PET-OMAD-S (machine-learned potential) gives chalcopyrite copper aluminum ditelluride a bulk modulus B0 of 56 GPa.